DFT results

Crystal; Symmetry; Case; Method; Result
cubic Cu4RuNb; F-43m; palladium on the ruthenium site (Pd_{Ru}), with 25% palladium; r2SCAN meta-GGA; "lattice parameter a 6.727 Å; ⟨d⟩ from the doped site to its 16 NNs 2.832 Å; lattice volume change on a per-atom basis 0.566 %"
tetragonal ZnRh2Ir; I4/mmm; -; r2SCAN meta-GGA; "lattice parameter a 3.816 Å; cell parameter along the c axis 7.559 Å; volumetric mass density 13.98 g cm⁻³; average nearest-neighbor distance 2.686 Å; minimum interatomic distance 2.686 Å"